DFT (r2SCAN) predicts that CdCu₂Sr₂O₂Se₂ (I4/mmm) has a formation energy from the elements of -1.5 eV atom⁻¹.
DFT-PBEsol predicts that Al₂Ga₂NP₃ (P3m1) (-1.5% uniaxial deformation along [0001]) has a mean atomic volume of 18 A^3/atom.
PET-OMAD-S (machine-learned potential) gives InZr₃N₂ (P6₃/mmc) (P = 16 GPa) a mean atomic volume of 14 A^3/atom.
DFT (LDA) predicts that Cd₂Ca₃As₄ (C2/m) has a formation energy from the elements of -0.9 eV atom⁻¹.
rev-vdW-DF2 predicts that WSSe (Pm) has a mean atomic volume of 19 A^3/atom.
DFT (r2SCAN) predicts that Ni₂Si₃ (P4̄c2) has a crystallographic density D_x of 5.337 g/cm³, a ⟨d_NN⟩ of 2.277 Å, a lattice constant a of 5.486 Å, a unit-cell parameter c of 8.338 Å and an average first-shell bond length around the Ni site of 2.387 Å.
rev-vdW-DF2 gives VZr₂SSe₅ (P3m1) a mean atomic volume of 23 A^3/atom.
G0W0+BSE predicts that NaHCl₂ (Pnnm) has a binding energy of the lowest Q = 0 exciton of 0.973 eV, a first bright exciton energy E_X of 7.340 eV and a BSE refractive index at 589 nm of 1.648.